Simulation summary

## Nb-Mo-Ru compound Nb$_{3}$MoRu$_{2}$ (P4/mmm), uniaxial strain ∥ [001]: +1.5%
rVV10 results
elastic strain energy: 2.829 meV/atom
uniaxial stress (tension positive): 3.607 GPa

## SrCdF4 (Cmcm), on the lattice of SrCaF4
r2SCAN results
average distance from each atom to its closest neighbor: 2.282 angstrom
average Cd-site bond length (6 nearest neighbors): 2.239 angstrom

## Rb$_{2}$NbVS$_{4}$ (rubidium niobium vanadium sulfide) (P$\bar{6}$m2)
SevenNet-0 (machine-learned potential) results
compression modulus: 60 GPa

## C$_{2}$H$_{8}$AtN (C2/m)
HSE06+BSE results
E$_{b}$^exc of the direct-exciton ground state: 0.961 eV
energy of the first bright exciton: 3.867 eV
refractive index at 589 nm including excitonic effects: 1.970